compound & case & theory & remark & standard Gibbs energy change at 25 °C [kJ/mol] \\
\hline
aqueous conversion of [Ce(SO4)(H2O)7]⁺ (dodecahedral, doublet, ligand bound by 1 sulfuryl O) to [Ce(SO4)(H2O)8]⁺ (tricapped trigonal prismatic, doublet, ligand bound by 1 sulfuryl O) & balanced by liquid water; ligand, in any protonation state: sulfate & r2SCAN-D4/SMD//B3LYP-D4 with no outer waters & not checked against measurements; Ce's f orbital was held fixed, which can move it by several kJ/mol & 1.3 \\
aqueous conversion of [GeF3(OH)2]⁻ (trigonal bipyramidal, singlet) to [GeF3(OH)2(H2O)]⁻ (octahedral, singlet) & balanced by liquid water & r2SCAN-D4/SMD//B3LYP-D4 with no outer waters & not checked against measurements & 21.6 \\
aqueous conversion of [In(C4H4O5)(H2O)3]⁺ (octahedral, singlet, ligand bound by 1 alcohol OH and 2 carboxyl O, protonated at coordinated alcohol O) to [In(C4H5O5)(OH)(H2O)4]⁺ (octahedral, singlet, ligand bound by 1 carboxyl O, protonated at alcohol O and carboxyl O) & balanced by liquid water; ligand, in any protonation state: L-malate & LC-ωPBE-D3(BJ)/SMD//B3LYP-D4 with no outer waters & not checked against measurements & 36.7 \\
aqueous conversion of [MoO3Cl]⁻ (tetrahedral, singlet) to [MoO2Cl(OH)2]⁻ (trigonal bipyramidal, singlet) & balanced by liquid water & PBE0-D3(BJ)/SMD//B3LYP-D4 with no outer waters & not checked against measurements & 23.0 \\
the aqueous conversion of [Cu(C2HO4)(H2O)5]⁺ (octahedral, doublet, ligand bound by 1 carboxyl O, protonated at carboxyl O) to [Cu(C2HO4)(H2O)4]⁺ (square pyramidal, doublet, ligand bound by 1 carboxyl O, protonated at carboxyl O) & balanced by liquid water; ligand, in any protonation state: oxalate & PBE0-D3(BJ)/SMD//B3LYP-D4 with no outer waters & not checked against measurements & -1.0 \\
aqueous conversion of [Ce(C4H4O6)(H2O)6]²⁺ (square antiprismatic, singlet, ligand bound by 1 alcohol O and 1 carboxyl O, protonated at alcohol O and carboxyl O) to [Ce(C4H4O6)(H2O)6]²⁺ (capped square antiprismatic, singlet, ligand bound by 1 alcohol O, 1 alcohol OH and 1 carboxyl O, protonated at carboxyl O and coordinated alcohol O) & ligand, in any protonation state: L-tartrate & LC-ωPBE-D3(BJ)/SMD//B3LYP-D4 with no outer waters & not checked against measurements & 11.9 \\
the aqueous conversion of [Al(C6H6O7)(H2O)3]⁺ (octahedral, singlet, ligand bound by 1 alcohol OH and 2 carboxyl O, protonated at carboxyl O and coordinated alcohol O) to [Al(C6H6O7)(H2O)4]⁺ (octahedral, singlet, ligand bound by 1 alcohol O and 1 carboxyl O, protonated at carboxyl O ×2) & balanced by liquid water; ligand, in any protonation state: citrate & LC-ωPBE-D3(BJ)/SMD//B3LYP-D4 with no outer waters & not checked against measurements & 21.1 \\
aqueous conversion of [Cu(C4H4O5)(H2O)5] (octahedral, doublet, ligand bound by 1 carboxyl O, protonated at alcohol O) to [Cu(C4H4O5)(H2O)2] (square pyramidal, doublet, ligand bound by 1 alcohol OH and 2 carboxyl O, protonated at coordinated alcohol O) & balanced by liquid water; ligand, in any protonation state: L-malate & PBE0-D3(BJ)/SMD//B3LYP-D4 with no outer waters & not checked against measurements & -15.5 \\
aqueous conversion of [WO2(C2O4)(OH)(H2O)]⁻ (distorted octahedral, singlet, ligand bound by 2 carboxyl O) to [WO2(C2O4)(OH)]⁻ (trigonal bipyramidal, singlet, ligand bound by 2 carboxyl O) & balanced by liquid water; ligand, in any protonation state: oxalate & PBE0-D3(BJ)/SMD//B3LYP-D4 with no outer waters & not checked against measurements & 2.3 \\
aqueous conversion of [Ca(C2H6O7P2)(H2O)5] (capped trigonal prismatic, singlet, ligand bound by 2 phosphoryl O, protonated at alcohol O and phosphoryl O ×2) to [Ca(C2H6O7P2)(H2O)6] (dodecahedral, singlet, ligand bound by 2 phosphoryl O, protonated at alcohol O and phosphoryl O ×2) & balanced by liquid water; ligand, in any protonation state: 1-hydroxyethane-1,1-diphosphonate & ωB97M-V/SMD//B3LYP-D4 with 12 explicit outer waters and a learned potential's vibrations & not checked against measurements; unsure by about 10 kJ/mol & 14.0 \\
the aqueous conversion of [Zr(NH3)(OH)2(H2O)5]²⁺ (dodecahedral, singlet) to [Zr(NH3)(OH)2(H2O)3]²⁺ (octahedral, singlet) & balanced by liquid water & ωB97M-V/SMD//B3LYP-D4 with 12 explicit outer waters and a learned potential's vibrations & not checked against measurements; unsure by about 10 kJ/mol & 1.0 \\
aqueous conversion of [Y(NH2OH)(H2O)7]³⁺ (square antiprismatic, singlet, ligand bound by 1 O on N, protonated at amine N) to [Y(NH2OH)(H2O)8]³⁺ (tricapped trigonal prismatic, singlet, ligand bound by 1 O on N, protonated at amine N) & balanced by liquid water; ligand, in any protonation state: hydroxylamine & PBE0-D3(BJ)/SMD//B3LYP-D4 with no outer waters & not checked against measurements & 16.1 \\
aqueous conversion of [Cu(OH)3(H2O)] (square planar, singlet) to [Cu(OH)3(H2O)2] (square pyramidal, singlet) & balanced by liquid water & ωB97M-V/SMD//B3LYP-D4 with no outer waters & not checked against measurements & 4.1 \\
the aqueous conversion of C2H6O7P2²⁻ (singlet, protonated at alcohol O and phosphoryl O ×2) to C2H6O7P2²⁻ (singlet, closed by a hydrogen bond from an acidic OH to another of its oxygens, protonated at alcohol O and phosphoryl O ×2) & ligand, in any protonation state: 1-hydroxyethane-1,1-diphosphonate & ωB97M-V/SMD//B3LYP-D4 with no outer waters & not checked against measurements & -16.5 \\
aqueous conversion of [Hf(C2H5NO2)(OH)2(H2O)3]²⁺ (distorted pentagonal bipyramidal, singlet, ligand bound by 2 carboxyl O, protonated at amine N) to [Hf(C2H5NO2)(OH)2(H2O)4]²⁺ (capped trigonal prismatic, singlet, ligand bound by 1 carboxyl O, protonated at amine N) & balanced by liquid water; ligand, in any protonation state: glycinate & PBE0-D3(BJ)/SMD//B3LYP-D4 with no outer waters & not checked against measurements & 12.1 \\
the aqueous conversion of [Ga(C2H7NO)(H2O)4]³⁺ (octahedral, singlet, ligand bound by 1 alcohol OH and 1 amine N, protonated at coordinated alcohol O) to [Ga(C2H8NO)(OH)(H2O)4]³⁺ (octahedral, singlet, ligand bound by 1 alcohol OH, protonated at amine N and coordinated alcohol O) & balanced by liquid water; ligand, in any protonation state: ethanolamine & PBE0-D3(BJ)/SMD//B3LYP-D4 with no outer waters & not checked against measurements & 4.0 \\
aqueous conversion of [TiOCl2(H2O)3] (distorted octahedral, singlet) to [TiOCl2(H2O)2] (square pyramidal, singlet) & balanced by liquid water & r2SCAN-D4/SMD//B3LYP-D4 with no outer waters & not checked against measurements; a structure keeps a stray imaginary mode & 4.8 \\
aqueous conversion of [Cu(C7H3NO4)(H2O)2] (square pyramidal, doublet, ligand bound by 2 carboxyl O and 1 ring N) to [Cu(C7H3NO4)(H2O)] (square planar, doublet, ligand bound by 2 carboxyl O and 1 ring N) & balanced by liquid water; ligand, in any protonation state: dipicolinate & PBE0-D3(BJ)/SMD//B3LYP-D4 with no outer waters & not checked against measurements & 4.1 \\
aqueous conversion of [AlF2(OH)(H2O)3] (octahedral, singlet) to [AlF2(OH)(H2O)] (tetrahedral, singlet) & balanced by liquid water & r2SCAN-D4/SMD//B3LYP-D4 with no outer waters & not checked against measurements & -2.0 \\
aqueous conversion of [Co(C3H6NO2)(H2O)4]⁺ (octahedral, quartet, ligand bound by 1 amine N and 1 carboxyl O) to [Co(C3H6NO2)(H2O)5]⁺ (octahedral, quartet, ligand bound by 1 amine N) & balanced by liquid water; ligand, in any protonation state: L-alaninate & ωB97M-V/SMD//B3LYP-D4 with no outer waters & not checked against measurements & 37.9 \\
aqueous conversion of [Si(C2H4NO2)(OH)3] (trigonal bipyramidal, singlet, ligand bound by 1 O on N and 1 carbonyl O, protonated at amide N) to [Si(C2H4NO2)(OH)3] (tetrahedral, singlet, ligand bound by 1 O on N, protonated at amide N) & ligand, in any protonation state: acetohydroxamate & r2SCAN-D4/SMD//B3LYP-D4 with no outer waters & not checked against measurements & 6.9 \\
aqueous conversion of [Cd(C2H7NO)(H2O)4]²⁺ (octahedral, singlet, ligand bound by 1 alcohol OH and 1 amine N, protonated at coordinated alcohol O) to [Cd(C2H7NO)(H2O)5]²⁺ (octahedral, singlet, ligand bound by 1 amine N, protonated at alcohol O) & balanced by liquid water; ligand, in any protonation state: ethanolamine & ωB97M-V/SMD//B3LYP-D4 with no outer waters & not checked against measurements & 17.5 \\
aqueous conversion of [Co(HO2)2(H2O)3] (trigonal bipyramidal, quartet, ligand bound by 2 O, protonated at O ×2) to [Co(HO2)2(H2O)4] (octahedral, quartet, ligand bound by 2 O, protonated at O ×2) & balanced by liquid water; ligand, in any protonation state: peroxide & PBE0-D3(BJ)/SMD//B3LYP-D4 with no outer waters & not checked against measurements & 14.2 \\
the aqueous conversion of [Cu(C3H3O4)(H2O)4]⁺ (square pyramidal, doublet, ligand bound by 1 carboxyl O, protonated at carboxyl O) to [Cu(C3H3O4)(H2O)5]⁺ (octahedral, doublet, ligand bound by 1 carboxyl O, protonated at carboxyl O) & balanced by liquid water; ligand, in any protonation state: malonate & ωB97M-V/SMD//B3LYP-D4 with 12 explicit outer waters and a learned potential's vibrations & not checked against measurements; unsure by about 10 kJ/mol & 6.0 \\
the aqueous conversion of [MoF5(H2O)] (octahedral, doublet) to [MoF5(H2O)2] (capped trigonal prismatic, doublet) & balanced by liquid water & r2SCAN-D4/SMD//B3LYP-D4 with no outer waters & not checked against measurements & 20.5 \\
aqueous conversion of [NbOF3(OH)2]²⁻ (octahedral, singlet) to [NbO2F3]²⁻ (trigonal bipyramidal, singlet) & balanced by liquid water & LC-ωPBE-D3(BJ)/SMD//B3LYP-D4 with no outer waters & not checked against measurements & 8.4 \\
aqueous conversion of [TiO(NH3)(H2O)4]²⁺ (octahedral, singlet) to [Ti(NH3)(OH)2(H2O)3]²⁺ (octahedral, singlet) & balanced by liquid water & ωB97M-V/SMD//B3LYP-D4 with 12 explicit outer waters and a learned potential's vibrations & not checked against measurements; unsure by about 10 kJ/mol & 9.0 \\
aqueous conversion of [Si(H2SiO4)(H3SiO4)(OH)2]⁻ (tetrahedral, singlet, ligand bound by 2 O, protonated at O ×5) to [Si(H3SiO4)2(OH)3]⁻ (trigonal bipyramidal, singlet, ligand bound by 2 O, protonated at O ×6) & balanced by liquid water; ligand, in any protonation state: silicate & ωB97M-V/SMD//B3LYP-D4 with no outer waters & not checked against measurements & 31.9 \\
aqueous conversion of [Cu(C4H4O6)(H2O)3] (octahedral, doublet, ligand bound by 1 alcohol OH and 2 carboxyl O, protonated at alcohol O and coordinated alcohol O) to [Cu(C4H4O6)(H2O)4] (square pyramidal, doublet, ligand bound by 1 carboxyl O, protonated at alcohol O ×2) & balanced by liquid water; ligand, in any protonation state: L-tartrate & ωB97M-V/SMD//B3LYP-D4 with no outer waters & not checked against measurements & 18.2 \\
aqueous conversion of [Mn(C2H6O7P2)(H2O)4] (octahedral, sextet, ligand bound by 2 phosphoryl O, protonated at alcohol O and phosphoryl O ×2) to [Mn(C2H6O7P2)(H2O)3] (trigonal bipyramidal, sextet, ligand bound by 2 phosphoryl O, protonated at alcohol O and phosphoryl O ×2) & balanced by liquid water; ligand, in any protonation state: 1-hydroxyethane-1,1-diphosphonate & r2SCAN-D4/SMD//B3LYP-D4 with no outer waters & not checked against measurements & 15.7 \\
the aqueous conversion of [VO2(C2O4)(H2O)]⁻ (distorted trigonal bipyramidal, singlet, ligand bound by 2 carboxyl O) to [VO(C2O4)(OH)2(H2O)]⁻ (octahedral, singlet, ligand bound by 2 carboxyl O) & balanced by liquid water; ligand, in any protonation state: oxalate & LC-ωPBE-D3(BJ)/SMD//B3LYP-D4 with no outer waters & not checked against measurements & 16.4 \\
aqueous conversion of C4H5O5⁻ (singlet, closed by a hydrogen bond from an acidic OH to another of its oxygens, protonated at alcohol O and carboxyl O) to C4H5O5⁻ (singlet, protonated at alcohol O and carboxyl O) & ligand, in any protonation state: L-malate & r2SCAN-D4/SMD//B3LYP-D4 with no outer waters & not checked against measurements & 19.8 \\